Simulation summary

| Crystal | Symmetry | System | Method | Remark | Result | measured |
|---|---|---|---|---|---|---|
| cubic Fe₅Hf | F4̄3m, No. 216 | Ti_Hf defect, 1 out of 4 | r2SCAN meta-GGA | doubtful | DOS near EF (about ±0.4 eV) 0.442 states/eV per atom; spin polarization near the Fermi level -23.67 %; total magnetic moment per cell 45.86 μB; largest local spin magnetic moment μ_spin 3.006 μB | - |
| rhombohedral CuRh₃Y₂ | R3̄m, No. 166 | Au_Cu defect, 12.5% Au doping | HSE06 hybrid DFT | - | DOS near EF (about ±0.4 eV) 0.558 states/eV per atom | - |
| O3-lithium titanium disulfide | - | - | PBEsol+SOC | - | DOS near EF (about ±0.4 eV) 0.542 states/eV per atom | - |
| hexagonal Co₃Ti₃Ge₂Si | P6̄2m, No. 189 | - | DFT-LDA | - | DOS near EF (about ±0.4 eV) 0.799 states/eV per atom; largest local spin magnetic moment μ_spin 0.000 μB | - |
| cubic RuV₃ | Fm3̄m, No. 225 | neutral Vac_V defect (next to 8 V), periodic cell with 32 atoms | r2SCAN meta-GGA | - | DOS near EF (about ±0.4 eV) 0.730 states/eV per atom | - |
| rhombohedral Ni₈Ta₅ | R3̄m, No. 166 | - | r²SCAN+rVV10 | - | DOS near EF (about ±0.4 eV) 0.751 states/eV per atom | - |
| tetragonal GaTi₅Si₂ | I4/mcm, No. 140 | - | DFT (PBEsol) | - | DOS near EF (about ±0.4 eV) 1.081 states/eV per atom | - |
| Sr3Cu4Al2 | C2/m | - | r²SCAN+SOC | - | DOS near EF (about ±0.4 eV) 0.473 states/eV per atom | - |
| fluorite-type cobalt disilicide | - | - | DFT (PBEsol) | - | DOS near EF (about ±0.4 eV) 0.324 states/eV per atom; Hill-averaged shear modulus GH 81.78 GPa; modulus of elasticity (Hill average) 215.3 GPa; elastic stiffness c11 274.1 GPa; elastic stiffness c12 156.6 GPa; elastic stiffness c44 102.0 GPa | Young's modulus 160 GPa, C11 225 GPa (single crystal, 298 K, ultrasonic), C12 138 GPa (single crystal, 298 K, ultrasonic), C44 84 GPa (single crystal, 298 K, ultrasonic) |
| CaY2AlO | P4/mmm | neutral Y-on-Al antisite, 30-atom cell | DFT-LDA | - | DOS near EF (about ±0.4 eV) 0.696 states/eV per atom | - |
| tetragonal AgAuHf | I4mm, No. 107 | neutral V_Hf defect, periodic cell with 27 atoms | HSE06 hybrid DFT | - | DOS near EF (about ±0.4 eV) 0.268 states/eV per atom | - |
| cubic Mn₂NbZr | Fm3̄m, No. 225 | W_Nb defect, 1 out of 8 | BEEF-vdW | - | DOS near EF (about ±0.4 eV) 0.843 states/eV per atom; spin polarization near the Fermi level -19.25 %; largest local spin magnetic moment μ_spin 0.294 μB | - |
| rhombohedral Hf₂Mg₃ | R3̄m, No. 166 | neutral V_Hf defect, periodic cell with 35 atoms | MVS | - | DOS near EF (about ±0.4 eV) 0.490 states/eV per atom | - |
| hexagonal FeTi₆Ge₂ | P6̄2m, No. 189 | neutral Fe_Ge defect, periodic cell with 27 atoms | DFT-LDA | - | DOS near EF (about ±0.4 eV) 1.158 states/eV per atom; spin polarization near the Fermi level 2.23 %; total magnetic moment per cell 1.325 μB; largest local spin magnetic moment μ_spin 1.456 μB | - |
| Heusler SnCo₂Mn | - | - | MS-B86bl | - | DOS near EF (about ±0.4 eV) 0.440 states/eV per atom; spin polarization near the Fermi level 45.79 %; largest local spin magnetic moment μ_spin 3.289 μB | ordered moment 3.6 μB (L2_1, for Mn) |
| trigonal RuLaMg | P31m, No. 157 | neutral V_Ru defect (next to 6 La and 3 Mg), periodic cell with 27 atoms | HSE06 hybrid DFT | - | DOS near EF (about ±0.4 eV) 0.445 states/eV per atom | - |